First-principles data

compound & symmetry & system & theory & defect formation enthalpy ΔHf [eV] \\
\hline
BaZrTeO6 & P312 & neutral oxygen vacancy, μ_O at the O-rich limit & r2SCAN & 3.2 \\
BaTa2O3(AsO4)2 & R32 & neutral O vacancy, O-rich & PBEsol & 1.8 \\